1. BaCaNb₂O₆ (Fm-3m, cubic), P = 7.5 GPa: LDA electronic DOS in a window of about ±0.2 eV centered on the Fermi energy 0.214 states/eV per atom
2. NbB₃ (R-3m, rhombohedral): HSE06 electronic DOS in a window of about ±0.2 eV centered on the Fermi energy 0.314 states/eV per atom, Voigt–Reuss–Hill shear modulus 202.6 GPa, VRH Young's modulus 479.0 GPa, stiffness matrix element C11 568.0 GPa, stiffness matrix element C12 96.59 GPa, stiffness matrix element C13 128.9 GPa